First-principles data

Within PBE, Nb₃ZrHfCN₄ (No. 44) (-1% biaxial strain in the (001) plane) is found to have a mean atomic volume of 11.3 Å^3/atom.